compound & case & method & remark & E_vac − E_VBM [eV] \\
\hline
W2Se3O & two-dimensional crystal & DFT-PBEsol & doubtful & 4.61 \\
SbNbC2 & sheet, -2.4% uniaxial strain in its plane, at right angles to a shortest lattice vector & HSE06@PBE & doubtful & 6.09 \\
BiAsSeTe2 & two-dimensional crystal & PBE0@PBE & - & 5.60 \\
BiSbTe3 & two-dimensional crystal, biaxial in-plane strain ε = +1.6% & PBE0@PBE & doubtful & 5.71 \\
ordered MoSe0.5S1.5 & two-dimensional crystal & DFT-r2SCAN & doubtful & 5.74 \\
MgCl2 & two-dimensional crystal & r2SCAN+rVV10 & - & 8.64 \\
SbInSeTe2 & two-dimensional crystal & DFT-PBEsol & doubtful & 4.81 \\
Sn3SSe5 & sheet & LAK & doubtful & 6.57 \\